Simulation summary

Calculations on the (110) surface plane of orthorhombic HfReS2Te2 in #44 (15.8 Å thick film) with WC (remark: doubtful: it includes the strain energy of another functional's geometry) yield a surface energy of 0.53 J/m².
Calculations on tetragonal VPdNi2Ge2 in #99 with SevenNet-l3i5 (machine-learned potential) yield a volume of 13.5 Å³ per atom.